We ran HSE06+D3 on WMoSe4 [R3m] and found that its V/N is 19.8 Å³ per atom.